Computed values

compound, symmetry, functional, remark, formation energy [eV/atom]
trigonal TiTa₄VC₆, P3̄m1, HSE06, -, -0.76
Zn5S3SeTe, R3m, r2SCAN, -, -0.83
ZrAl2Si, Cmcm, AM05, -, -0.48
tetragonal PtMoTiHf, P4mm, LDA, -, -0.64
monoclinic ordered Ba₀.₂₅Sr₀.₇₅IBr, Pm, r2SCAN+D3(BJ), doubtful: it includes the strain energy of another functional's geometry, -2.48
tetragonal Cr₄Ti₄C₃N, I4mm, MACE-MPA-0 (machine-learned potential), -, -0.74
tetragonal ordered In₀.₅Ga₀.₂₅Al₀.₂₅P, P4̄m2, PBEsol, -, -0.33
hexagonal CuHf₄GeC₂, P6̄m2, r2SCAN, -, -0.72
cubic CuMgP, F4̄3m, RPA@r2SCAN, -, -0.47
tetragonal Mo₂TiTa₃, P4/mmm, PBEsol, -, -0.10
trigonal Sc₂Ge, P3̄m1, RPA@r2SCAN, -, -0.26
tetragonal InZrLu₂O, P4/mmm, PBEsol, -, -1.33